Within PBEsol, Ge2 O6 Pb1 Sr1 in P4/mmm, no. 123 (+2.25% uniaxial strain along [001], other dimensions held) is found to have a D(E) averaged from about 0.2 eV below to about 0.2 eV above E_F of 0.016 states/eV per atom, a strain energy of 4.670 meV/atom and a longitudinal stress in uniaxial tension (+) or compression (−) of 6.036 GPa.